First-principles data

Si in Fd-3m, ordered alloy with Be on 1 of 16 Si sites, neutral Si15Be cell of symmetry F-43m, in shear on (111) along [11-2], other stresses relaxed by DFT (r2SCAN) (remark: not checked against measurements; earlier instabilities weren't tested) -> ideal shear strength (first peak of the true stress) 8.65 GPa, engineering shear strain at the peak stress 35 %, change in the ideal shear strength from the pure host's -8.6 %
titanium nitride (TiN) in Fm-3m, sheared along [1-10] on (110), cell otherwise free to relax by RPBE (remark: the same calculation in r2SCAN missed its lab check; in r2SCAN an instability sets in before the peak) -> ideal shear strength (first peak of the true stress) 25.4 GPa
silicon nitride (Si₃N₄) in P6₃/m, β-Si₃N₄ prototype, sheared along [0001] on (01-10), all other stresses zero by HSE06 on r2SCAN geometries (remark: the same calculation in r2SCAN missed its lab check) -> ideal shear strength (estimated at r2SCAN's peak strain) 21.2 GPa
iron (Fe) in Im-3m, sheared along [1-11] on (110), cell otherwise free to relax by DFT (PBEsol) (remark: this method missed its lab check; functionals differ widely for this metal) -> ideal shear strength (first peak of the true stress) 9.62 GPa, ratio of the ideal strength to the shear modulus 0.107
RuAl in Pm-3m, under a constant hydrostatic pressure of 4 GPa, in shear on (110) along [001], other stresses relaxed, stress and strain counted from the hydrostatic state by DFT (r2SCAN) (remark: not checked against measurements; run without spin, though a magnetic state lies lower at the highest stress; in r2SCAN an instability sets in before the peak) -> ideal shear strength (first peak of the true stress) 20.0 GPa, engineering shear strain at the peak stress 24.5 %
indium phosphide (InP) in F-43m, ordered Ga-for-In substitution (1 per 8 In sites), charge-neutral In₇GaP₈ cell with F-43m symmetry, sheared on the (111) plane in the [11-2] direction, remaining stresses relaxed to zero by HSE06 on r2SCAN geometries (remark: not checked against measurements; a rough estimate, from a coarse k-mesh; earlier instabilities weren't tested) -> ideal shear strength (estimated at r2SCAN's peak strain) 5.76 GPa
silicon carbide (SiC) in P6₃mc, 4H, relaxed (pure) shear in the (0001)[1-100] system by DFT (PBEsol) (remark: the same calculation in r2SCAN missed its lab check; the crystal gives way abruptly) -> ideal shear strength (first peak of the true stress) 28.6 GPa
rhodium (Rh) in Fm-3m, sheared along [100] on (001), cell otherwise free to relax by DFT (r2SCAN) (remark: this method missed its lab check) -> ideal shear strength (first peak of the true stress) 18.4 GPa, ratio of the ideal strength to the shear modulus 0.093